Simulation summary

compound & system & functional & remark & result \\
\hline
free-standing (110) slab of polar orthorhombic (Pca21) Hf₀.₅Zr₀.₅O₂ with 8 cation layers & 1 HF adsorbed for every 37 Å² of each face, alternately stacked Hf and Zr planes, polar direction parallel to c & r2SCAN on r2SCAN+rVV10 geometries & not checked against measurements; sensitive to the arrangement of H & unsigned vacuum potential jump ΔV_vac between opposite faces 0.00 eV \\
free-standing (100) slab of monoclinic (P21/c) HfO₂ with 6 cation layers & NH₃ adsorbed on both faces, 1 per 27 Å² on each & r2SCAN+rVV10 & not checked against measurements; sensitive to the arrangement of H & unsigned vacuum potential jump ΔV_vac between opposite faces 0.00 eV; Δ(E_vac − E_VBM) relative to the bare film (bulk VBM, mean of the two faces) -2.09 eV \\
free-standing (110) slab of monoclinic (P21/c) ZrO₂ with 8 cation layers & with 3 NH in place of 3 O per face in a 39 Å² surface unit cell & LDA on r2SCAN+rVV10 geometries & not checked against measurements; sensitive to the arrangement of H & unsigned vacuum potential jump ΔV_vac between opposite faces 0.00 eV \\